Calculated properties

RPBE on rescaled r2SCAN geometries predicts that a freestanding 4.28-nm-thick (010)-oriented thin film of orthorhombic titanium disilicide (TiSi2) (space group #63) (31 atomic planes, Si termination top and bottom, bulk-truncated d_12(Si–Ti) = 1.99 Å, 300 K, I ∥ [100]) (remark: not checked against measurements) has a ballistic conductance per width of 20.5 G₀/nm, a ballistic conductance per cross-sectional area of 0.367 ×10¹⁵ S/m², a ratio to the bulk's ballistic conductance per area of 1.03 and a ratio to the bulk's conductivity (at the same constant relaxation time) of 0.944.
r2SCAN predicts that a free-standing 3.05 nm thick (10-10) film of TaN (space group P-6m2) (24 atomic layers, unlike faces with the top one Ta-terminated, 300 K, current along [0001]) (remark: not checked against measurements) has a ballistic conductance per width of 7.09 G₀/nm, a ballistic conductance per cross-sectional area of 0.180 ×10¹⁵ S/m², a ratio to the bulk's ballistic conductance per area of 7.63 and a ratio to the bulk's conductivity (at the same constant relaxation time) of 7.74.
PBEsol on rescaled r2SCAN geometries predicts that a free-standing 1.76 nm thick (100) film of Nb3Al (space group Pm-3n) (13 atomic layers, both faces Al/Nb-terminated, 300 K, current along the more conductive in-plane <100> axis) (remark: not checked against measurements; functionals differ widely on its moments) has a ballistic conductance per width of 10.6 G₀/nm, a ballistic conductance per cross-sectional area of 0.471 ×10¹⁵ S/m², a ratio to the bulk's ballistic conductance per area of 0.487 and a ratio to the bulk's conductivity (at the same constant relaxation time) of 0.307.
r2SCAN predicts that a free-standing 2.97 nm thick (110) film of OsAl (space group Pm-3m) (14 atomic layers, 300 K, current along [1-10]) (remark: not checked against measurements) has a ballistic conductance per width (Fermi level shifted by -0.2 eV) of 39.2 G₀/nm, a ballistic conductance per width (Fermi level shifted by -0.1 eV) of 38.1 G₀/nm, a ballistic conductance per width (Fermi level shifted by +0.1 eV) of 36.1 G₀/nm and a ballistic conductance per width (Fermi level shifted by +0.2 eV) of 33.9 G₀/nm.
PBEsol on rescaled r2SCAN geometries gives a freestanding 0.52-nm-thick (0001)-oriented thin film of trigonal Pd2Al3 (space group #164) (5 atomic planes, Al termination top and bottom, bulk-truncated d_12(Al–Pd) = 1.02 Å, 300 K, I ∥ [1-100]) (remark: not checked against measurements) a ballistic conductance per width (Fermi level shifted by -0.2 eV) of 5.66 G₀/nm, a ballistic conductance per width (Fermi level shifted by -0.1 eV) of 5.31 G₀/nm, a ballistic conductance per width (Fermi level shifted by +0.1 eV) of 4.04 G₀/nm and a ballistic conductance per width (Fermi level shifted by +0.2 eV) of 3.61 G₀/nm.
r2SCAN predicts that a free-standing 2.95 nm thick (001) film of NbAs (space group I41md) (20 atomic layers, unlike faces with the top one Nb-terminated, with 8.3 O atoms/nm² adsorbed in an ordered layer on the top face, 300 K, current along the less conductive in-plane <100> axis) (remark: not checked against measurements) has a ballistic conductance per width of 6.20 G₀/nm, a ballistic conductance per cross-sectional area of 0.163 ×10¹⁵ S/m², a ratio to the bulk's ballistic conductance per area of 3.23 and a ratio to the bulk's conductivity (at the same constant relaxation time) of 2.77.
RPBE on rescaled r2SCAN geometries gives a freestanding 2.94-nm-thick (0001)-oriented thin film of trigonal ditantalum nitride (Ta2N) (space group #164) (18 atomic planes, Ta termination top and bottom, bulk-truncated d_12(Ta–N) = 1.26 Å, 300 K, I ∥ [1-100]) (remark: not checked against measurements) a ballistic conductance per width of 20.5 G₀/nm, a ballistic conductance per cross-sectional area of 0.536 ×10¹⁵ S/m², a ratio to the bulk's ballistic conductance per area of 0.786 and a ratio to the bulk's conductivity (at the same constant relaxation time) of 0.595.
RPBE on rescaled r2SCAN geometries predicts that a freestanding 4.09-nm-thick (110)-oriented thin film of tetragonal tungsten disilicide (WSi2) (space group #139) (18-layer slab at 300 K, current in the [1-1-1] direction) (remark: not checked against measurements) has a ballistic conductance per width (Fermi level shifted by -0.2 eV) of 13.9 G₀/nm, a ballistic conductance per width (Fermi level shifted by -0.1 eV) of 11.9 G₀/nm, a ballistic conductance per width (Fermi level shifted by +0.1 eV) of 12.5 G₀/nm and a ballistic conductance per width (Fermi level shifted by +0.2 eV) of 12.1 G₀/nm.
RPBE on rescaled r2SCAN geometries predicts that a freestanding 0.23-nm-thick (100)-oriented thin film of cubic hafnium nitride (HfN) (space group #225) (conduction along [011] at 300 K, thickness of 1 atomic plane) (remark: not checked against measurements; functionals differ widely on its moments) has a ballistic conductance per width of 3.43 G₀/nm, a ballistic conductance per cross-sectional area of 1.17 ×10¹⁵ S/m², a ratio to the bulk's ballistic conductance per area of 1.03, a ratio to the bulk's conductivity (at the same constant relaxation time) of 0.501 and a share of the ballistic conductance in the majority spin channel of 66 %.
RPBE on rescaled r2SCAN geometries gives a freestanding 1.86-nm-thick (100)-oriented thin film of cubic ScAl (space group #221) (conduction along [011] at 300 K, 11 layers of atoms, each face ending in aluminum) (remark: not checked against measurements) a ballistic conductance per width of 10.4 G₀/nm, a ballistic conductance per cross-sectional area of 0.431 ×10¹⁵ S/m², a ratio to the bulk's ballistic conductance per area of 1.11 and a ratio to the bulk's conductivity (at the same constant relaxation time) of 1.05.
r2SCAN gives a free-standing 0.41 nm thick (10-11) film of VSi2 (space group P6222) (9 atomic layers, both faces Si-terminated and cut 0.60 Å above the next Si layer, 300 K, current along [1-210]) (remark: not checked against measurements; magnetic here, unlike the bulk, perhaps spuriously) a ballistic conductance per width (Fermi level shifted by -0.2 eV) of 1.55 G₀/nm, a ballistic conductance per width (Fermi level shifted by -0.1 eV) of 2.55 G₀/nm, a ballistic conductance per width (Fermi level shifted by +0.1 eV) of 1.65 G₀/nm and a ballistic conductance per width (Fermi level shifted by +0.2 eV) of 1.71 G₀/nm.
r2SCAN gives a free-standing 1.13 nm thick (10-11) film of NbSi2 (space group P6222) (29 atomic layers, both faces Si-terminated and cut 0.67 Å above the next Si layer, 300 K, current along [11-2-3]) (remark: not checked against measurements; partly reconstructed from the ideal cut) a ballistic conductance per width (Fermi level shifted by -0.2 eV) of 2.70 G₀/nm, a ballistic conductance per width (Fermi level shifted by -0.1 eV) of 3.01 G₀/nm, a ballistic conductance per width (Fermi level shifted by +0.1 eV) of 3.74 G₀/nm and a ballistic conductance per width (Fermi level shifted by +0.2 eV) of 3.17 G₀/nm.